UAgSb₂ [P4/nmm, #129] / DFT-PBEsol (remark: without LO-TO splitting) / highest-frequency Γ mode without LO–TO splitting 164 cm-1
Nb2V3Mo [R-3m] / DFT-PBEsol (remark: without LO-TO splitting) / highest-frequency Γ mode without LO–TO splitting 394 cm-1
CdZnSe₂ [P3m1, #156], under biaxial strain of -3.6% in the (0001) plane, other dimensions fixed / PET-OMat-S+D3(BJ) (machine-learned potential) (remark: without LO-TO splitting) / highest-frequency Γ mode without LO–TO splitting 235 cm-1
InCuAl₂O₄ [P-6m2, #187], -2.25% uniaxial strain parallel to [11-20] / DFT-PBEsol (remark: without LO-TO splitting) / highest-frequency Γ mode without LO–TO splitting 791 cm-1
Li2SiTe3 [Imm2] / DFT-PBEsol (remark: without LO-TO splitting) / highest-frequency Γ mode without LO–TO splitting 394 cm-1
Ba₂Sc₂O₅ [C2/m, #12] / MACE-MPA-0 (machine-learned potential) (remark: without LO-TO splitting) / highest-frequency Γ mode without LO–TO splitting 580 cm-1
MgLu₂S₃ [P-3m1, #164] / DFT-r2SCAN (remark: without LO-TO splitting) / highest-frequency Γ mode without LO–TO splitting 351 cm-1
UAg₂Si₂ [I4/mmm, #139] / DFT-HSE06 (remark: doubtful; without LO-TO splitting) / highest-frequency Γ mode without LO–TO splitting 453 cm-1
TaNbAs₂ [Imm2, #44], (001)-plane biaxial strain: -1.2% / DFT-PBEsol (remark: without LO-TO splitting) / highest-frequency Γ mode without LO–TO splitting 283 cm-1
Y2Sc2Ge2N [I4/mmm] / PET-OMAD-S (machine-learned potential) (remark: without LO-TO splitting) / highest-frequency Γ mode without LO–TO splitting 527 cm-1
Ti₂CrRuN₄ [P-6m2, #187] / DFT-PBEsol (remark: without LO-TO splitting) / highest-frequency Γ mode without LO–TO splitting 639 cm-1
Ag₂CuGeSe₂Te₂ [P1, #1] / PET-MAD-S 1.6 (machine-learned potential) (remark: without LO-TO splitting) / highest-frequency Γ mode without LO–TO splitting 248 cm-1
V₃In [P4/mmm, #123] / DFT-PBEsol (remark: without LO-TO splitting) / highest-frequency Γ mode without LO–TO splitting 300 cm-1
Mg2Hf2Nb [I4/mmm] / PET-OMat-S (machine-learned potential) (remark: doubtful: it relaxed to a cell whose proportions differ from the given one's by over 8%; without LO-TO splitting) / highest-frequency Γ mode without LO–TO splitting 244 cm-1
Cu₂CdSiTe₄ [Aem2, #39] / DFT-HSE06 (remark: without LO-TO splitting) / highest-frequency Γ mode without LO–TO splitting 365 cm-1
GeGaSbSe [P3m1, #156] / rev-vdW-DF2 (remark: without LO-TO splitting) / highest-frequency Γ mode without LO–TO splitting 277 cm-1
CsNa₂Cl₃ [P-3m1, #164] / PBEsol0 (remark: without LO-TO splitting) / highest-frequency Γ mode without LO–TO splitting 217 cm-1
ZnAl₄As₄S [R3m, #160] / MACE-MPA-0 (machine-learned potential) (remark: without LO-TO splitting) / highest-frequency Γ mode without LO–TO splitting 407 cm-1
HfZrS₂Te₂, isolated sheet, εyy = +1.5%, other strain components zero, y in-plane and ⊥ shortest lattice vector / CHGNet 0.3.0 (machine-learned potential) (remark: without LO-TO splitting) / highest-frequency Γ mode without LO–TO splitting 238 cm-1
Cu₃Bi [I4/mmm, #139] / DFT (LDA) (remark: without LO-TO splitting) / highest-frequency Γ mode without LO–TO splitting 165 cm-1
IrGe [P6₃mc, #186] / DFT-HSE06 (remark: without LO-TO splitting) / highest-frequency Γ mode without LO–TO splitting 271 cm-1
CeSc2In3 [P4/mmm] / PET-OMat-S (machine-learned potential) (remark: without LO-TO splitting) / highest-frequency Γ mode without LO–TO splitting 192 cm-1
Co₄Pt₅Zn [P4/mmm, #123] / DFT (LDA) (remark: without LO-TO splitting) / highest-frequency Γ mode without LO–TO splitting 273 cm-1
In₃HfRh₈ [P3m1, #156] / DFT-PBEsol (remark: without LO-TO splitting) / highest-frequency Γ mode without LO–TO splitting 323 cm-1